Y3AlC (Pm-3m) was studied in DFT-PBEsol, where its volume per atom equals 22.6 Å³/atom.
orthorhombic InGaPAs (Pmm2) (superlattice, 1/1 stacking) was studied in PBEsol+D3(BJ), where its electron band mass equals 0.04 mₑ.
Within DFT-PBE, tetragonal TcNi (P4/mmm) (superlattice, 1/1 stacking) is found to have a ρλ along the c-axis of 5.009 10⁻¹⁶ Ω m².
Within DFT-PBE, tetragonal Ti2AgCu (P4mm) is found to have a unit cell dimension a of 3.195 Å, a unit-cell edge length c of 6.202 Å, a ρ of 7.005 g/cm^3, an avg. NN distance rNN of 2.703 Å and an average distance between Cu and its 14 nearest neighbours of 2.890 Å.
Na2BiSbS3Se (Pmm2) (2 + 2 superlattice) was studied in DFT-PBE, where its volume per atom equals 24.2 Å³/atom.
Within PET-OMAD-S (machine-learned potential), hexagonal CsSnP (P63mc) is found to have a volume per atom of 32.4 Å³/atom.
Within DFT-PBEsol, trigonal MgCdZn2Te4 (P3m1) (superlattice, 2/2 stacking) is found to have a ρ of 5.272 g/cm^3, an avg. NN distance rNN of 2.671 Å, a unit cell dimension a of 4.403 Å, a unit-cell edge length c of 29.19 Å, an average distance between Cd and its 4 nearest neighbours of 2.769 Å and an average distance between Mg and its 4 nearest neighbours of 2.757 Å.
Within MACE-MPA-0 (machine-learned potential), HfZr3C2N2 (Cmmm) (1 + 1 superlattice) is found to have a Debye temperature (elastic) of 669.3 K.
Co2Pd2Si3Ge (Pm) was studied in DFT-PBE, where its unit cell dimension a equals 5.451 Å, its cell parameter along the b axis equals 3.311 Å, its unit-cell edge length c equals 6.100 Å, its ρ equals 7.355 g/cm^3, its avg. NN distance rNN equals 2.349 Å and its lattice angle β of the conventional cell equals 90.11 deg.
A sheet of GaSe (two layers, turned 180°, Se over Ga) was studied in r²SCAN+D3(BJ), where its electron affinity equals 3.78 eV.
A sheet of InTe (two layers, parallel, Te over a hollow) was studied in PBE+D3(BJ), where its interlayer binding energy of the bilayer equals 0.302 J m⁻².
Within RPBE, monoclinic Y2TaNbO8 (P2) (superlattice, 1/1 stacking) (remark: doubtful) is found to have an electron band mass of 2.62 mₑ.
rhombohedral AlGaCO (R3m) (superlattice, 2/2 stacking) was studied in DFT-PBEsol, where its volume per atom equals 11.9 Å³/atom.
trigonal TaWCN (P3m1) (superlattice, 2/2 stacking) was studied in DFT (LDA), where its electronic density of states near the Fermi level (within about 0.4 eV) equals 0.335 states/eV per atom.
trigonal Hf2S2TeSe (P3m1) (superlattice, 1/1 stacking) was studied in PBE+D3(BJ), where its heat of formation equals -1.38 eV atom⁻¹.
hcp metallic silver was studied in DFT (LDA), where its electronic density of states near the Fermi level (within about 0.4 eV) equals 0.270 states/eV per atom.